| Formula | Symmetry | Functional | dip position in the reflection spectrum [nm] | R_min at the reflectivity dip [%] |
|---|---|---|---|---|
| Zr2RuPd | P4/mmm | DFT (r2SCAN) | 410 | 40 |
| NiTi6S2 | P-62m | DFT (r2SCAN) | 410 | 50 |